Simulation summary

r2SCAN with HSE06 band edges gives O vacancy in AlSiO3 (P-31m) (in the growth that favours it most) an E_form (EF at midgap) of 2.11 eV.
r2SCAN with HSE06 band edges predicts that an indium atom occupying a cadmium lattice site in HgCd2O3 (No. 166) (equilibrated with the crystal's decomposition phases) (remark: further charges may be stable; Its formation energy is below zero at every Fermi level, so either the crystal takes up this defect in bulk, or a competing phase that would limit it isn't listed) has an E_form (EF at midgap) of -0.76 eV.
r2SCAN with HSE06 band edges predicts that a phosphorus atom occupying a silicon lattice site in wurtzite-stannite Cu2MgSiS4 (at the allowed chemical potentials that minimize its formation energy) has an E_form (EF at midgap) of 2.17 eV.
r2SCAN+rVV10 with HSE06 band edges predicts that a missing thorium atom in thorium nitride iodide (No. 129) (at the allowed chemical potentials that minimize its formation energy) has an E_form (EF at midgap) of 5.80 eV.
r2SCAN with HSE06 band edges predicts that nitrogen on the aluminum site in lithium aluminum nitride (No. 206) (at the allowed chemical potentials that minimize its formation energy) has an E_form (EF at midgap) of 5.28 eV.
r2SCAN with HSE06 band edges gives Si on Ga's site in Mg2GaSbN4 (Pmn21) (in equilibrium with the phases into which the crystal would decompose) an E_form (EF at midgap) of 0.36 eV.
r2SCAN with HSE06 band edges gives Zr on La's site in La3CuGeS7 (P63) (in the growth that favours it most) (remark: further charges may be stable) an E_form (EF at midgap) of 0.99 eV.
r2SCAN+rVV10 with HSE06 band edges predicts that tellurium on the silicon site in Cu2SiTe3 (No. 9) (at the allowed chemical potentials that minimize its formation energy) (remark: further charges may be stable) has an E_form (EF at midgap) of 1.59 eV.
r2SCAN+rVV10 with HSE06 band edges predicts that a missing selenium atom in ordered MoSe1.5S0.5 (No. 156) (1a site at x = 0, y = 0, z = 0.62, growth conditions giving the lowest defect formation energy) (remark: further charges may be stable) has an E_form (EF at midgap) of 1.78 eV.
r2SCAN+rVV10 with HSE06 band edges predicts that a strontium atom occupying a boron lattice site in h-boron nitride (at the allowed chemical potentials that minimize its formation energy) has an E_form (EF at midgap) of 5.79 eV.
r2SCAN with HSE06 band edges predicts that an aluminum atom occupying a germanium lattice site in Dy3AgGeS7 (No. 173) (at the allowed chemical potentials that minimize its formation energy) has an E_form (EF at midgap) of 0.13 eV.
r2SCAN with HSE06 band edges gives a nitrogen atom occupying a sulfur lattice site in chalcopyrite silver thioaluminate (at the allowed chemical potentials that minimize its formation energy) (remark: further charges may be stable) an E_form (EF at midgap) of 2.04 eV.
r2SCAN with HSE06 band edges gives a silicon atom occupying a gallium lattice site in BaNdGaO4 (No. 19) (at the allowed chemical potentials that minimize its formation energy) an E_form (EF at midgap) of -0.14 eV.
r2SCAN with HSE06 band edges gives a native cadmium interstitial in Rb2Cd(SeO3)2 (No. 166) (at the allowed chemical potentials that minimize its formation energy) (remark: further charges may be stable) an E_form (EF at midgap) of 3.61 eV.
r2SCAN with HSE06 band edges gives an oxygen atom occupying a phosphorus lattice site in ZnSnAsP (No. 24) (at the allowed chemical potentials that minimize its formation energy) an E_form (EF at midgap) of 2.02 eV.
r2SCAN with HSE06 band edges predicts that magnesium on the tantalum site in corundum-type Mg4Ta2O9 (at the allowed chemical potentials that minimize its formation energy) (remark: further charges may be stable) has an E_form (EF at midgap) of 2.72 eV.
r2SCAN with HSE06 band edges gives Al vacancy in AgHg2AlS4 (I-42m) (in the growth that favours it most) (remark: further charges may be stable) an E_form (EF at midgap) of 1.72 eV.
r2SCAN with HSE06 band edges gives N vacancy in ScAl7N8 (Cm) (site 2a at 0.76 0 0.65, in the growth that favours it most) (remark: further charges may be stable) an E_form (EF at midgap) of 1.19 eV.
r2SCAN+rVV10 with HSE06 band edges predicts that a missing antimony atom in ordered Sb2Se0.75S2.25 (No. 2) (2i, frac. coords. 0.14 0.82 0.53, growth conditions minimizing the defect's E_form) has an E_form (EF at midgap) of 0.59 eV.
r2SCAN with HSE06 band edges gives an oxygen atom occupying a nitrogen lattice site in Ca6GaN5 (No. 193) (4d (1/3, 2/3, z) with z = 0, growth limit where the defect's ΔHf is lowest) an E_form (EF at midgap) of -0.54 eV.
r2SCAN with HSE06 band edges predicts that an arsenic atom occupying an antimony lattice site in half-Heusler YPdSb (at the allowed chemical potentials that minimize its formation energy) has an E_form (EF at midgap) of 0.42 eV.
r2SCAN+rVV10 with HSE06 band edges predicts that a missing tin atom in Ag2CdSnSe3S (No. 8) (at the allowed chemical potentials that minimize its formation energy) has an E_form (EF at midgap) of 2.44 eV.
r2SCAN with HSE06 band edges predicts that a silicon atom occupying a boron lattice site in CsNa8B21O36 (No. 82) (8g position, fractional coordinates 0.12, 0.77, 0.17, growth environment where the defect forms most readily) has an E_form (EF at midgap) of -0.19 eV.
r2SCAN with HSE06 band edges gives a native lanthanum interstitial in La3AlO6 (No. 36) (at the allowed chemical potentials that minimize its formation energy) an E_form (EF at midgap) of 1.26 eV.
r2SCAN with HSE06 band edges predicts that Ag vacancy in AgCu2PSe4 (I-42m) (in the growth that favours it most) has an E_form (EF at midgap) of -0.26 eV.
r2SCAN+rVV10 with HSE06 band edges predicts that a native rubidium interstitial in rock salt rubidium hydride (equilibrated with the crystal's decomposition phases) has an E_form (EF at midgap) of 1.24 eV.
r2SCAN with HSE06 band edges gives a missing scandium atom in ScAlTeO6 (No. 163) (at the allowed chemical potentials that minimize its formation energy) an E_form (EF at midgap) of 4.92 eV.
r2SCAN with HSE06 band edges predicts that Sr on Ag's site in Na3AgO2 (Ibam) (in the growth that favours it most) has an E_form (EF at midgap) of 2.20 eV.
r2SCAN+rVV10 with HSE06 band edges gives a lithium atom occupying a magnesium lattice site in ordered Mg0.25Cd0.75Te (No. 38) (at the allowed chemical potentials that minimize its formation energy) an E_form (EF at midgap) of 0.20 eV.
r2SCAN with HSE06 band edges predicts that an aluminum atom occupying a germanium lattice site in ordered Ge0.125Si0.875 (No. 215) (at the allowed chemical potentials that minimize its formation energy) has an E_form (EF at midgap) of 0.81 eV.
r2SCAN with HSE06 band edges gives Ni on Mg's site in MgZn3Se4 (I-42m) (in the growth that favours it most) an E_form (EF at midgap) of 0.45 eV.
r2SCAN+rVV10 with HSE06 band edges gives a missing indium atom in Ba2BiInSe5 (No. 36) (at the allowed chemical potentials that minimize its formation energy) (remark: further charges may be stable) an E_form (EF at midgap) of 1.25 eV.